According to WC, tetragonal NiV (space group No. 123) has an average DOS within approximately ±0.2 eV of the Fermi level of 0.907 states/eV per atom and a mean carrier speed at the Fermi energy of 3.677 10⁵ m/s. At the r2SCAN level, a neutral La-on-Ga antisite defect in orthorhombic GaCu₃La₂ (space group No. 69) (36-atom cell) shows an average DOS within approximately ±0.4 eV of the Fermi level of 0.802 states/eV per atom. At the r2SCAN+D3(BJ) level, In substituting for Mg (site 3 of 3) in Mg5Pd4Sn (space group P4/mmm) (1 in 20) shows a substitutional energy of 0.52 eV. According to SCAN+rVV10, a neutral Au vacancy defect (site 4 of 7) in orthorhombic BiIn₃Au₁₂ (space group No. 38) (32-atom cell) has an average DOS within approximately ±0.4 eV of the Fermi level of 0.289 states/eV per atom. According to r2SCAN, a neutral Zr-on-Al antisite defect in trigonal Al₂Zr₆P (space group No. 157) (54-atom cell, from the pure elements) has an E_f of 1.68 eV. At the r2SCAN level, a Sb atom occupying a Si lattice site (next to 4 Mo, 1 Si and 4 Ti) in monoclinic Mo₃Ti₂Si₄ (space group No. 14) (1 in 16) shows an average DOS within approximately ±0.4 eV of the Fermi level of 0.673 states/eV per atom. According to r2SCAN+rVV10+SOC, a K atom occupying a W lattice site in orthorhombic AlWO₄ (space group No. 65) (1 in 4) has an average DOS within approximately ±0.4 eV of the Fermi level of 0.056 states/eV per atom. At the SCAN+rVV10 level, the tetragonal Co₂YSi₂(100) surface (space group No. 139) (7.7 Å film) shows a vacuum work function of 4.35 eV. At the TASK level, La4AsTe3 (space group I4/mmm) shows an average DOS within approximately ±0.4 eV of the Fermi level of 0.520 states/eV per atom. At the PBEsol level, a Cd atom occupying an In lattice site in cubic GaInAgLa (space group No. 216) (12.5% Cd) shows a calculated HOMO-LUMO energy gap ΔEHL of 0.000 eV. At the r2SCAN level, a Ni atom occupying a Pt lattice site (10-fold site) in tetragonal Al₂₁Pt₈ (space group No. 88) (1 in 16) shows a unit-cell parameter a of 12.94 angstrom, a cell parameter along the c axis of 10.66 angstrom, a mean distance between the dopant and its 10 nearest neighbours of 2.589 angstrom and a relative change in volume per atom of -0.600 %. At the HSE06 level, a neutral Hf vacancy defect (site 2 of 3) in trigonal Hf₁₀Ge₇ (space group No. 162) (34-atom cell, Ge-rich) (remark: doubtful: it includes the strain energy of another functional's geometry) shows an E_f of 0.90 eV. According to MACE-MPA-0 (machine-learned potential), MgRuO4 (space group I41/a) has a volume per atom of 11.0 Å³/atom. According to LDA, the tetragonal Cu₂CeSi₂(100) surface (space group No. 139) (4.0 Å film) (remark: doubtful: it includes the strain energy of another functional's geometry) has a surface formation energy of 1.86 J m-2. At the r2SCAN level, the LiNbO3-type ReLiO₃(11-20) surface (5.1 Å film) shows an average DOS within approximately ±0.2 eV of the Fermi level of 0.344 states/eV per atom. At the LDA level, In substituting for Zn in stannite Cu2ZnGeS4 (space group I-42m) (1 in 5) (remark: doubtful: it includes the strain energy of another functional's geometry) shows a substitutional energy of 1.30 eV.